At the r2SCAN meta-GGA level, Tl9Pd13 (P-3m1, #164) shows a worst-axis resistivity scaling figure of merit ρ0 × λ of 25.9 ×10⁻¹⁶ Ω m².